Simulation summary

Within DFT (PBEsol), Si2GeC (space group P-4m2) is found to have a N(E) within ~0.4 eV of EF of 0.195 states/eV per atom.
Within PBE0@PBE, rutile tin(IV) oxide is found to have a calculated max. energy gap near EF of 3.069 eV and a calculated HOMO-LUMO gap of 3.069 eV. Experiment gives it a band gap of 3.5 eV (rutile).
Within r2SCAN meta-GGA, AlInGaAs3 (space group Cc) is found to have a ρ_calc of 4.921 g/cm³, an average nearest-neighbor distance ⟨dNN⟩ of 2.481 Å, an a-axis lattice constant of 7.116 Å, a b-axis length of 12.34 Å, a unit-cell parameter c of 7.112 Å and an interaxial angle β in the conventional cell of 109.4 deg.
A Si-on-As substitution (site 1 of 4) in ordered GaP0.2As0.8 (space group #8) (1 in 20) was studied in r2SCAN meta-GGA (remark: doubtful), where its substitution energy E_sub equals 1.57 eV.
A (0 1 0) slab of W3GeSi5 (space group #42) (6.8 Å film) was studied in optB86b-vdW, where its N(E) within ~0.2 eV of EF equals 0.703 states/eV per atom.
A (0001) slab of gallium monophosphide (space group #166) (6.3 Å film) was studied in DFT (PBE), where its EA equals 2.95 eV. Experimentally, GaP (zincblende, F-43m) has an electron affinity of 3.8 eV (298 K).
A (1 1 0) slab of ordered LiCl0.5Br0.5 (space group #123) (16.0 Å film) was studied in HSE06@PBE, where its calculated band gap equals 6.49 eV.
A sheet of Sc2F3Br3 (space group R3) (1 layer) was studied in DFT-LDA (remark: doubtful: it includes the strain energy of another functional's geometry), where its formation enthalpy equals -3.02 eV/atom.
Within DFT (PBEsol), the (101) surface of SrCo2Ge2 (space group I4/mmm) (7.5 Å film) is found to have an average nearest-neighbor distance ⟨dNN⟩ of 2.372 Å, a distance between the top and bottom atomic planes of the slab of 6.161 Å and a closest atom–atom distance of 2.191 Å.
Within AM05, a (1 0 0) slab of niobium diarsenide (space group #12) (12.2 Å film) (remark: doubtful: it includes the strain energy of another functional's geometry) is found to have a γ_surf of 1.63 J/m^2.
A sheet of HfTe2 (space group P-3m1) (5 layers) was studied in rev-vdW-DF2, where its E_vac − EF equals 4.95 eV.
Within MACE-MPA-0+D3(BJ) (machine-learned potential), LaYNb2O8 (space group #5) is found to have a mean atomic volume of 13.3 A^3/atom.
A neutral Re-on-Mo antisite defect (site 1 of 3) in Mo3ReS7Te (space group #156) (36-atom cell) was studied in r2SCAN+rVV10, where its average outward breathing displacement of the defect's nearest neighbours equals -0.023 Å and its maximum atomic displacement in the host lattice equals 0.023 Å.
CuAl2-type AgIn2 was studied in r2SCAN meta-GGA (remark: doubtful: it includes the strain energy of another functional's geometry), where its formation enthalpy equals -0.03 eV/atom.
Within PET-MAD-S 1.6+D3(BJ) (machine-learned potential), ZrPtS2Se2 (space group Pm) is found to have a lowest Γ-point phonon frequency excluding acoustic modes (imaginary reported as negative) of 41.24 1/cm.
Sc2GaPO7 (space group #8) was studied in SevenNet-0 (machine-learned potential) (remark: doubtful: the cell and its end members may not have kept one structure), where its energy relative to the composition-weighted average of Ga3PO7 and Sc3PO7 in their R3m forms equals -16.26 meV/atom.